r²SCAN run on ordered W₀.₅Mo₀.₅O₃ in Amm2, No. 38, sheet, 1 layer thick finished: calculated smallest direct gap = 1.156 eV
HSEsol run on ScInO₃ in R3̄, No. 148, (0001) surface, film thickness 14.3 Å finished: calculated smallest direct gap = 4.415 eV
HSE03 run on InBNP in P3m1, No. 156, (112̄0) surface, film thickness 6.8 Å finished: calculated smallest direct gap = 1.024 eV
HSEsol run on LiGaTe₂ (lithium gallium ditelluride), (11-20) film, ≈11-Å-thick layer, indices in the ordered crystal's lattice basis finished: calculated smallest direct gap = 1.354 eV